compound & space group & case & theory & formation energy [eV] \\
\hline
monoclinic Ba$_{2}$GeN & P2$_{1}$/c & neutral Va$_{\mathrm{N}}$ defect, nitrogen chemical potential at its upper limit & r2SCAN & 1.18 \\
triclinic ordered Hf$_{0.5}$Ti$_{0.5}$O$_{2}$ & P$\bar{1}$ & neutral Va$_{\mathrm{Ti}}$ defect, titanium chemical potential at its upper limit & r2SCAN & 13.97 \\
MgTaN2 & I41/amd & neutral Mg vacancy, Mg-rich & r2SCAN & 1.61 \\
trigonal CaCd$_{2}$As$_{2}$ & P$\bar{3}$m1 & neutral Va$_{\mathrm{Cd}}$ defect, cadmium chemical potential at its upper limit & r2SCAN & 1.50 \\
monoclinic Ca$_{3}$Al$_{2}$N$_{4}$ & C2/c & neutral Va$_{\mathrm{N}}$ defect, nitrogen chemical potential at its upper limit & r2SCAN & 4.80 \\
pyroxmangite (MnSiO$_{3}$) & P$\bar{1}$ & neutral Va$_{\mathrm{O}}$ defect, oxygen chemical potential at its upper limit & r2SCAN+U & 5.45 \\
tetragonal NdBi$_{2}$AuO$_{4}$ & P4/mmm & neutral Va$_{\mathrm{Bi}}$ defect, bismuth chemical potential at its upper limit & r2SCAN & 5.14 \\
B1 PbS & - & neutral Va$_{\mathrm{S}}$ defect, sulfur chemical potential at its upper limit & r2SCAN+rVV10 & 2.47 \\
Lu4InN3 & P63/mmc & neutral N vacancy, N-rich & r2SCAN & 4.86 \\
monoclinic Zr$_{5}$TaN$_{6}$ & C2/m & neutral Va$_{\mathrm{N}}$ defect, nitrogen chemical potential at its upper limit & r2SCAN & 3.14 \\
tetragonal Ag$_{2}$BeSiTe$_{4}$ & I$\bar{4}$ & neutral Va$_{\mathrm{Ag}}$ defect, silver chemical potential at its upper limit & r2SCAN+rVV10 & 0.38 \\
monoclinic Tl$_{2}$Pb$_{2}$Te$_{3}$ & C2/c & neutral Va$_{\mathrm{Te}}$ defect, tellurium chemical potential at its upper limit & r2SCAN+rVV10 & 2.04 \\